Simulation summary

| crystal | space group | system | theory | formation energy [eV] |
|---|---|---|---|---|
| InS | C2/m | neutral S on the In site (SIn), in-plane strain: +1% biaxial, plane: (001), cell size: 36 atoms, μ_In at the In-rich limit | PBE+D3(BJ) | 3.60 |
| ordered Sc0.625Al0.375N | P-6m2 | neutral Al on the Sc site (AlSc) (site 3 of 3), 48-atom supercell, referenced to the pure elements | SevenNet-l3i5 (machine-learned potential) | 0.56 |
| ordered MoS1.5Te0.5 | P3m1 | neutral Mo on the Te site (MoTe), 24-atom supercell, referenced to the pure elements | rev-vdW-DF2 | 3.51 |
| Ag2PdO2 | Immm | neutral missing Pd atom (VPd), 35-atom supercell, referenced to the pure elements | DFT (r2SCAN) | 1.74 |